Benchmark for YRu2B2C (I4/mmm)

Band gap. Calculations give 0.00 eV with PBE and 0.00 eV with r²SCAN. In the lab it is 0 eV (LuNi2B2C type, a metal, no gap).